Calculated properties

orthorhombic CuPdPtS$_{3}$ (Imm2, #44), compare: mixture | DFT-PBE | PBE band gap: 0.00 eV
ThSnOS2 (P4/nmm), compare: mixture | DFT-PBE | PBE band gap: 0.78 eV
γ-MnO$_{2}$ (C2/m, #12), compare: elements | DFT-PBE | PBE band gap: 0.08 eV; vs experiment: MnO2 (pyrolusite, P42/mnm): band gap 0.25 eV
orthorhombic KTaO$_{3}$ (Ima2, #46), compare: structure | DFT-PBE | PBE band gap: 3.75 eV; vs experiment: KTaO3 (perovskite): band gap 3.5 eV (indirect)